| compound | space group | theory | remark | surface energy per unit area [J/m^2] |
|---|---|---|---|---|
| Nb2W3Mo4(118) | I4/mmm, #139 | r2SCAN meta-GGA | - | 3.39 |
| Sr3Al2As4(001) | C2/c, #15 | r2SCAN meta-GGA | - | 0.66 |
| Pb24Ti7SiO40(110) | P1, #1 | r2SCAN meta-GGA | perhaps lowered by a distortion | 0.54 |
| Cu8Ga7BO16(110) | P1, #1 | r2SCAN meta-GGA | may be polar | 0.89 |
| CsAuSnS3(100) | P4/mcc, #124 | r2SCAN+rVV10 | - | 0.23 |
| Zr6NiGa2(11-20) | P-62m, #189 | r2SCAN meta-GGA | - | 1.73 |
| SnTe5(11-23) | P-3m1, #164 | r2SCAN+rVV10 | - | 0.32 |
| K2ZnSe2(010) | Ibam, #72 | r2SCAN+rVV10 | - | 0.27 |